Computed values

1. ZrNb2Si2 (P4/mbm): r2SCAN+SOC energy of formation -0.8 eV/atom
2. Cs3Cd2Cl7 (I4/mmm, tetragonal): GGA-PBEsol elastic constant C33 42.12 GPa, elastic constant C44 6.04 GPa, Poisson's ratio (Hill average) 0.321, longitudinal speed of sound in a polycrystal 3.103 km/s, transverse speed of sound in a polycrystal 1.593 km/s, elastic Debye temperature 169.6 K
3. In4AlN3Sb2 (Imm2, orthorhombic): r²SCAN density of states within about 0.2 eV of the Fermi level 0.181 states/eV per atom
4. CeAu2Mg (Fm-3m, cubic): PBEsol+SOC net moment 0.1 μB/atom
5. EuScZn4 (Pmmm, orthorhombic): SOGGA11 net moment 1.1 μB/atom
6. RaSnO3 (Pm-3m, cubic): PET-MAD-S 1.6 (machine-learned potential) shear modulus (Hill average) 91.46 GPa, Young's modulus (Hill average) 224.7 GPa, elastic constant C11 252.1 GPa, elastic constant C12 80.87 GPa, elastic constant C44 95.58 GPa, Poisson's ratio (Hill average) 0.229
7. Ni3Sn-type Ni3In: AM05 density of states within about 0.2 eV of the Fermi level 1.175 states/eV per atom, spin polarisation near the Fermi level -34.63 %, largest spin moment on one atom 0.161 μB
8. Hf6N2O (P-31m, trigonal): MACE-MPA-0 (machine-learned potential) volume 15 Å³/atom
9. Pt7Ni2 (P-31m), +0.8% biaxial strain in the (11-20) plane: MEAM (force field) lowest optical phonon at the zone centre (negative if imaginary) 71.93 cm⁻¹
10. Ti4Mo3Rh (Pmmm): r²SCAN energy of formation -0.3 eV/atom
11. RbCdInF6 (P312, trigonal): r2SCAN+D3(BJ)-ATM calculated band gap 5.1 eV
12. I2BrF (C2/m, monoclinic): HSE06+D3(BJ) volume 33 Å³/atom